DFT results

Ag2CuIn (space group I-4m2) | AM05 | DOS within ~0.2 eV of E_F: 0.274 states/eV per atom | mean magnitude of the group velocity on the Fermi surface: 13.13 10⁵ m/s